At the r2SCAN-D4/SMD//B3LYP-D4 level, the aqueous reaction HCl + Si(OH)(NH2)2(NHSiH3) → SiH3(NH2) + SiCl(OH)(NH2)2 (undissociated molecules at 1 mol/L in pure water, no explicit solvent) (remark: checked against only a few measurements) shows a Gibbs free energy change for the reaction at 25 °C of -43.0 kJ/mol.
According to r2SCAN, a Ga atom (bonded to 5 O; 2.11 Å from the defect) at an O vacancy holding two H (charge +2; as one H on metal and a hydroxyl; the missing O was bonded to 3 Ga; nearest metals Ga at 1.6 Å, Ga at 2.1 Å, Ga at 2.7 Å, Ga at 2.9 Å and In at 3.4 Å) in a-InGaZnO4 cooled at a rate of 3 × 10¹² K/s (remark: not checked against measurements; a learned potential made the glass; includes a lasting rearrangement of the glass; without the cell's charged background, about 0.2 eV higher per unit of positive charge; with the core hole its sign may differ) has an initial-state ΔBE(Ga 1s) vs. the Ga mean in the defect-free film of 0.32 eV and an initial-state gallium 1s core-electron binding energy minus that of the same atom without the defect of 0.24 eV.